{"formula": "unsupported ultrathin film of alpha-phase Al₂O₃ (corundum, R3̄c) consisting of 5 cation layers parallel to (011̄2)", "case": "indexed on a 4.8 × 4.8 × 13.0 Å cell, bare", "xc": "r²SCAN+rVV10", "remark": "not checked against measurements", "surface stress along the 4.75 Å cell edge (tensile positive) [N/m]": -1.14, "in-plane surface stress normal to the 4.75 Å lattice vector (positive = tensile) [N/m]": 0.87, "absolute in-plane shear surface stress parallel to the 4.75 Å cell edge [N/m]": 0.55}
{"formula": "gas-phase DI process e⁻ + Co(CO)₂(NO)(NH₃) → 2e⁻ + Co(CO)₂(NH₃)⁺ + NO", "xc": "B2GP-PLYP-D3(BJ)//ωB97X-D3(BJ)", "remark": "not checked against measurements", "thermochemical threshold at 0 K [eV]": 7.50}
{"formula": "α-cristobalite SiO2(101) with 4.9 single silanols per nm²", "case": "C atom (in C12H14Hf; bonded to 3 H and C; one of 2 alike) of the adsorbed product of the step O-Hf(MeCp)2(OMe)* + H → O-Hf(MeCp)2* + MeOH (earlier: Hf(MeCp)2Me(OMe) binds at O-H and loses Me as CH4), coverage 0.61 per nm²", "xc": "r²SCAN ΔSCF on r²SCAN+rVV10 geometries", "remark": "not checked against measurements; the product may have lower forms", "core-level C 1s binding-energy shift (relative to C bonded to 3 H and C in gaseous Hf(MeCp)2Me(OMe)) [eV]": -0.25, "initial-state part of the C 1s shift (relative to C bonded to 3 H and C in gaseous Hf(MeCp)2Me(OMe)) [eV]": 0.40, "final-state (screening) part of the C 1s shift (relative to C bonded to 3 H and C in gaseous Hf(MeCp)2Me(OMe)) [eV]": -0.65}
{"formula": "the gas-phase dissociation SiMe(OEt)3⁺ → SiMe(OEt)2⁺ + OEt", "xc": "ωB97M-V//ωB97X-D3(BJ)", "remark": "not checked against measurements; a structure keeps a stray imaginary mode", "energy of dissociation at 0 K [eV]": 1.63}
{"formula": "gas-phase dissociative electron attachment e⁻ + ZrF2(NMe2) → ZrF2 + NMe2⁻", "xc": "CCSD(T)//ωB97X-D3(BJ)", "remark": "not checked against measurements; a ground state's spin is unsure", "thermochemical threshold at 0 K [eV]": 3.75}
{"formula": "gaseous RhFCl⁺", "case": "triplet, cation of: chlorofluororhodium", "xc": "ωB97X-D3(BJ)", "remark": "a ground state's spin is unsure", "d(Rh–F) [Å]": 1.773, "d(Rh–Cl) [Å]": 2.105, "angle subtended at Rh by Cl and F [°]": 180}
{"formula": "RuSi", "sg": "Pm-3m", "case": "free-standing 1.24 nm thick (110) film, 6 atomic layers, 300 K, current along [001], by projection on atomic spheres", "xc": "r2SCAN", "relative contribution of atomic layer 1 from the top (ruthenium and silicon) to the ballistic conductance [%]": 26.2, "relative contribution of atomic layer 2 from the top (ruthenium and silicon) to the ballistic conductance [%]": 11.6, "relative contribution of atomic layer 3 from the top (ruthenium and silicon) to the ballistic conductance [%]": 12.1}
{"formula": "hydrogenated amorphous silicon carbonitride (SiCN:H) with 21% H (modelled as Si46N32C26H28)", "case": "one triplet O2 molecule, at one cell's lowest site, centred 2.13 Å from the nearest atom of the undisturbed glass, closest contact O to H 2.39 Å, at rest", "xc": "r²SCAN+rVV10", "remark": "the glass is a bond-switching model; bonds of the glass change; the search can miss sites where the gas takes an electron or reacts; for the intact gas, which may also react with the glass", "q_Bader(molecule) [e]": -0.09, "proportion of the isolated molecule's spin that remains localised on it": 0.97, "molecular bond length [Å]": 1.231, "maximum atomic displacement of the glass [Å]": 1.46, "strain energy of the glass network [eV]": 0.03}
{"formula": "ceria (CeO2)", "sg": "Fm-3m", "case": "H on O's site", "xc": "r2SCAN", "remark": "this charge state isn't settled", "d_NN(H–Ce) at q = 0 [Å]": 2.41, "H dopant offset from the lattice site at q = 0 [Å]": 0.07}
{"formula": "Si", "sg": "Fd-3m", "case": "ordered alloy with O on 1 of 16 Si sites, neutral Si15O cell of symmetry Imm2, in tension along [111], other stresses relaxed", "xc": "r2SCAN", "remark": "the cell distorts with no load, and only one orientation of that was followed", "transverse strain perpendicular to the loading direction and to [011̄] at 15% tensile strain [%]": -1.6, "transverse strain perpendicular to the loading direction and to [011̄] at 17.5% tensile strain [%]": -1.7, "transverse strain perpendicular to the loading direction and to [011̄] at 20% tensile strain [%]": -1.6, "transverse strain perpendicular to the loading direction and to [011̄] at 22.5% tensile strain [%]": -1.4}
{"formula": "Se on S's site in free-standing monolayer 2H-WS2", "xc": "HSE06", "remark": "such sites, shapes and spins missed their lab check", "N_↑ − N_↓ (q = 0) [μB]": 0.0, "minimum Se–W distance for defect charge 0 [Å]": 2.52, "Bader net charge on selenium in charge state 0 [e]": -0.52}
{"formula": "F adsorbed on clean Al(110), coverage 13.3 nm⁻²", "case": "0.90 nm² cell", "xc": "rev-vdW-DF2//r²SCAN+rVV10", "remark": "a rebuilt layer, which a real surface needn't reach; r2SCAN+rVV10 missed its lab check on level shifts", "vacuum level relative to the Fermi level [eV]": 5.08, "ΔΦ relative to the unmodified surface [eV]": 0.82}
{"formula": "low-k organosilicate glass (SiCOH) with a 2:3 CH3:Si ratio (Si₂₇C₁₈O₄₅H₅₄ supercell)", "case": "reaction Si-CH3 + HCl → Si-Cl + CH4 of one molecule with one Si-CH3 bond, at one 1.83 Å bond picked for a low transition state, with the attacked Si bonded to 3 O and 1 C, and the leaving C to 3 H and 1 Si at angles of 111°, 111° and 111° to the bond", "xc": "PBE0-D3(BJ) on r²SCAN+rVV10 geometries", "remark": "not checked against measurements; the glass is a bond-switching model", "insertion energy of the intact molecule from the gas phase to a site beside the bond in the empty glass [eV]": -0.19}
{"formula": "vapor-phase elimination of atomic O from OsOF₂ to give OsF₂", "xc": "ωB97M-V//ωB97X-D3(BJ)", "remark": "not checked against measurements", "bond dissociation energy (BDE) at 0 K [eV]": 5.44}
{"formula": "CH₂C(CH₂)CHO(a) → CH₂C(CH₂)CO(a) + H(a) on the Ru(0001) facet", "xc": "rev-vdW-DF2", "carbon-hydrogen distance in the activated complex (bond being broken) [Å]": 1.53, "absolute value of the transition-state imaginary frequency, frozen slab [cm⁻¹]": 705, "transition-state net Bader charge of the adsorbate [e]": -0.78, "change in forward activation energy on including zero-point energy [eV]": -0.14}
{"formula": "Mo", "sg": "No. 229", "case": "interstitial N atom (Nᵢ), most stable site, N next to 6 Mo, N taken from N2 gas", "xc": "r2SCAN", "remark": "this method missed its lab check on heats of solution", "solution energy without ZPE correction [eV]": 0.58, "solution energy E_sol including zero-point energy [eV]": 0.60}